DFT results

Within DFT (PBEsol), tetragonal ordered Ga0.8In0.2As in I-4m2, no. 119 is found to have an isotropic shear modulus μ (Hill approximation) of 38.50 GPa, a VRH-averaged elastic modulus E of 96.64 GPa, a single-crystal elastic constant C11 of 124.0 GPa, a single-crystal elastic constant C12 of 24.44 GPa, a single-crystal elastic constant C13 of 48.11 GPa and a single-crystal elastic constant C33 of 102.8 GPa.